compound  system  theory  remark  result
2H-aluminium nitride  N on the Al site, charge +3, spin 1/2, about Cs symmetry, nucleus: Al with 4 N at 1.88 to 1.91 Å, 4.77 Å from the atom with the most spin, mean of 2 alike  PBEsol on HSE06 geometries  the sign means little, as η is near 1  ²⁷Al quadrupolar coupling constant 2.48 MHz
sapphire (aluminum(III) oxide)  Cu interstitial, charge +2, spin 1/2, about Ci symmetry, nucleus: Al with 6 O at 1.81 to 1.99 Å and 1 Cu at 2.25 Å, 2.25 Å from the atom with the most spin, mean of 2 alike  r2SCAN on HSE06 geometries  -  ²⁷Al quadrupolar coupling constant -1.87 MHz; Voronoi spin population of the atom -0.003 electrons